thermal ALD of iridium from (ethylcyclopentadienyl)(1,3-cyclohexadiene)iridium(I) and H$_{2}$O on Ir(111) (doses: 10 Pa for 2 s then 100 Pa for 10 s, with 5 s purges, chd: 1,3-cyclohexadiene) was studied in a mean-field microkinetic model on r2SCAN+rVV10//rev-vdW-DF2 (worse than guessing on published processes) (remark: this model missed its lab check; the model has no sink for the precursor's carbon, so any that stays limits growth; no sign that the precursor is stable), where its top of the ALD temperature window over a 50 to 400 °C sweep equals 400 °C.
thermally activated atomic layer deposition of Rh on rhodium (111) from (η⁵-C5H5)Rh(1,5-COD), O$_{2}$ and NH$_{3}$ dosed in that order (doses: 10 Pa for 2 s then 100 Pa for 10 s then 100 Pa for 10 s, with 5 s purges, cod: 1,5-cyclooctadiene) was studied in a mean-field microkinetic model on optB88-vdW//rev-vdW-DF2 (worse than guessing on published processes) (remark: this model missed its lab check; the model has no sink for the precursor's carbon, so any that stays limits growth; no sign that the precursor is stable), where its top of the ALD temperature window over a 50 to 400 °C sweep equals 400 °C.
Ru-on-Ru(0001) thermal ALD (Ru(CH$_{2}$CHCH$_{2}$)$_{2}$(cod) → O$_{3}$) (doses: 10 Pa for 2 s then 100 Pa for 10 s, with 5 s purges, cod: 1,5-cyclooctadiene) was studied in a mean-field microkinetic model on rev-vdW-DF2 (worse than guessing on published processes) (remark: this model missed its lab check; the model has no sink for the precursor's carbon, so any that stays limits growth; no sign that the precursor is stable; rests on which adsorbates are assumed to crowd each other; the precursor may go on decomposing, so the real window may end far lower; the film may be impure), where its top of the ALD temperature window over a 50 to 400 °C sweep equals 400 °C.